HfMo2N3 (hafnium molybdenum nitride) in Cm, #8 by SCAN (remark: doubtful: it includes the strain energy of another functional's geometry) -> energy relative to the C2/m order with 33% unlike pairs -36.49 meV/atom
ordered Hf0.5Zr0.5S2 in P-1, #2 by r²SCAN+D3(BJ) -> energy relative to the C2/m order with 33% unlike pairs 0.224 meV/atom
ordered Sc0.375In0.25Al0.375N in C2/m, #12, C2/m order with 67% unlike pairs by HSEsol (remark: doubtful: it includes the strain energy of another functional's geometry) -> energy relative to the C2/m order with 33% unlike pairs 11.05 meV/atom